DFT results

crystal; symmetry; system; functional; remark; result
RbAg3S2; C2/m; -; r2SCAN; without LO-TO splitting; maximum zone-center phonon frequency (no LO-TO splitting) 274 cm-1
epsilon-Mn4N; -; T = 600 K; r2SCAN; "metallic, and in good metals electrons carry most of the heat; the lattice part leaves out scattering by electrons, so may be too high"; "lattice component of thermal conductivity (κl) 8.8 W/(m·K); lattice thermal conductivity without isotope scattering 8.8 W/(m·K); lattice thermal conductivity of a polycrystal with 100 nm grains 7.1 W/(m·K); phonon thermal diffusivity Dph 2.8 mm²/s; volumetric specific heat at constant volume 3.16 MJ/(m³ K); heat-capacity-weighted anharmonic linewidth (% of frequency) 1.3"
BaCo2(AsO4)2; R-3; -; HSE06; -; "electronic contribution to the dielectric constant 3.32; refraction index 1.82; double refraction 0.051; normal-incidence reflectivity from ε∞ 0.085; electronic polarisability 17.8 Å³ per formula unit"
Na3FeS3; P21/c; -; r2SCAN; -; "rms vibrational amplitude of sodium along a single axis at T = 0 K 0.076 angstrom; rms vibrational amplitude of iron along a single axis at T = 0 K 0.047 angstrom; rms vibrational amplitude of sulfur along a single axis at T = 0 K 0.061 angstrom"
SrBiCuSe3; P21/m; mobile electrons; HSE06 with spin–orbit coupling; -; "Seebeck coefficient S at T = 900 K and doping concentration 1e+18 cm⁻³ -435 uV/K; Seebeck coefficient S at T = 900 K and doping concentration 1e+19 cm⁻³ -378 uV/K; Seebeck coefficient S at T = 900 K and doping concentration 1e+20 cm⁻³ -187 uV/K; Seebeck coefficient S at T = 900 K and doping concentration 1e+21 cm⁻³ -48 uV/K"
Sr3BiAlO6; P21/c; -; r2SCAN; -; "averaged Sr self-IFC 131 N/m; averaged Bi self-IFC 288 N/m; averaged Al self-IFC 328 N/m; averaged O self-IFC 160 N/m"
Cu2WS4; P-42m; positive charge carriers (holes); HSE06 with spin–orbit coupling; -; "Seebeck coefficient S at T = 900 K and doping concentration 1e+18 cm⁻³ 761 uV/K; Seebeck coefficient S at T = 900 K and doping concentration 1e+19 cm⁻³ 563 uV/K; Seebeck coefficient S at T = 900 K and doping concentration 1e+20 cm⁻³ 366 uV/K; Seebeck coefficient S at T = 900 K and doping concentration 1e+21 cm⁻³ 179 uV/K"
Y2Sc2O; P4/mmm; -; r2SCAN; -; "electron-phonon coupling parameter λep 0.55; partial λ of the lowest three phonon branches relative to λ_tot 39 %; superconducting transition temperature 1.6 K; anisotropic superconducting transition temperature 2.0 K; Tc (McMillan) 1.8 K; Allen–Dynes Tc 1.8 K"